W2S3Se [Cm], +1.2% biaxial strain in the (100) plane
functional: r2SCAN+D3(BJ)
distance from tungsten to the furthest atom in its first coordination sphere: 2.537 angstrom
out-of-plane strain ε_⊥ for the (100) orientation: -0.635 %

β-tungsten monoboride [#63], -1.6% axial strain in the [010] direction
functional: r2SCAN
distance from tungsten to the furthest atom in its first coordination sphere: 2.437 angstrom
average strain perpendicular to the loading direction: 0.518 %

ordered WTe1.75S0.25 [#6], +1.5% isotropic strain within the (001) plane
functional: r2SCAN+D3(BJ)
distance from tungsten to the furthest atom in its first coordination sphere: 2.955 angstrom
out-of-plane strain ε_⊥ for the (001) orientation: -1.549 %

Ta2NbW8 [C2/m], at 3 GPa
functional: r2SCAN
distance from tungsten to the furthest atom in its first coordination sphere: 2.786 angstrom
ΔV/V_0: -1.026 %